DFT results

## diamond cubic Si in Fd-3m, Sb on Si's site next to interstitial C, charge 0, spin 1/2, about Cs symmetry, nucleus: Si with 1 C at 1.77 Å, 2 Si at 2.31 Å and 1 Sb at 2.67 Å, 2.74 Å from the atom with the most spin
DD-PBE0 on HSE06 geometries results
site spin magnetisation (Voronoi-cell integration): 0.019 electrons

## 4H-SiC, vacancy–fluorine complex (Vac_Si–Fᵢ), 4H polytype, charge -1, spin 1, on the hexagonal site of Si, about Cs symmetry, nucleus: Si with 4 C at 1.82 to 1.90 Å, 1.82 Å from the atom with the most spin
DD-PBE0 on HSE06 geometries results
site spin magnetisation (Voronoi-cell integration): 0.009 electrons

## β-Si3N4 in P63/m, Ti on Si's site, charge -1, spin 1/2, about Cs symmetry, nucleus: Si with 4 N at 1.73 to 1.74 Å, 4.58 Å from the atom with the most spin
PBEsol on HSE06 geometries results
site spin magnetisation (Voronoi-cell integration): 0.005 electrons

## monoclinic HfO₂, hafnium-site ruthenium, charge +1, spin 3/2, about C1 symmetry, nucleus: Ru with 6 O at 1.87 to 2.06 Å, part of the defect and with the most spin
PBEsol on HSE06 geometries results
site spin magnetisation (Voronoi-cell integration): 1.923 electrons